Simulation summary

V2H in C222
functional: PBEsol+DMFT
largest local d moment surviving at long times in the paramagnet: 0.196 Bohr magnetons
largest instantaneous d-electron local moment: 1.872 Bohr magnetons
QP mass enhancement: 1.297

face-centered cubic Pt, uniaxial [111] strain of +1%
functional: r2SCAN
intrinsic resistivity at 300 K: 10.2 uOhm cm
experiment: unstrained Pt (Fm-3m): resistivity 10.6 μΩ cm (wire)